{"formula": "gaseous SiCl2(OMe2)", "case": "name: dichloro(dimethyl ether)silicon", "xc": "ωB97M-V//ωB97X-D3(BJ)", "Si 3s character of the vertically ionized orbital [%]": 34, "Cl 3p character of the vertically ionized orbital [%]": 31, "Si 3p character of the vertically ionized orbital [%]": 29, "r_rms (ionized orbital, vertical ionization) [Å]": 1.9}
{"formula": "gaseous SiCl2(NMe3)", "case": "name: dichloro(trimethylamine)silicon", "xc": "ωB97M-V//ωB97X-D3(BJ)", "Si 3s character of the vertically ionized orbital [%]": 32, "Si 3p character of the vertically ionized orbital [%]": 32, "Cl 3p character of the vertically ionized orbital [%]": 26, "N 2p character of the vertically ionized orbital [%]": 4, "r_rms (ionized orbital, vertical ionization) [Å]": 1.9}